trigonal Al<sub>2</sub>Ti<sub>6</sub>O (P-3m1) by r²SCAN → calculated band gap 0.0 eV
tetragonal VAgF<sub>6</sub> (P4<sub>2</sub>/mcm), v<sub>F</sub><sup>0</sup> (site 2 of 2), supercell size: 32 atoms by HSE → calculated gap between filled and empty levels 1.570 eV, net spin moment of the cell 1 μB, largest spin moment on one atom 0.810 μB